With optB86b-vdW, we obtain for a bilayer of PtSSe (Se-Pt-S from the bottom) on H-MoTe2 in AbA CbA stacking (site order bottom to top, uppercase = anion, coherently strained layers) (remark: not checked against measurements; sensitive to the choice of valence shells) a ΔE relative to AbA BaC stacking of 21.12 meV per unit cell and a van der Waals gap (distance between facing atomic planes) of 3.295 angstrom.